Computed values

With r2SCAN+U, we obtain for monoclinic Lu3BiMo2O12 in P2, monoclinic a ρ_calc of 8.40 g/cm³ and an energy relative to competing phases of 28 meV/atom. With r2SCAN, we obtain for the cubic ZnIn3N4 (331) surface in P-43m, cubic a γ_surf of 1.30 J/m2. With r2SCAN+rVV10, we obtain for rhombohedral NaInSeS in R3m, rhombohedral a net magnetic moment μ of 0.00 μB/atom. Calculations on orthorhombic RbLuZnF6 in Pnma, orthorhombic with PBE0, of the electrons alone, at long wavelengths yield a refractive index of 1.437 and a double refraction of 0.006.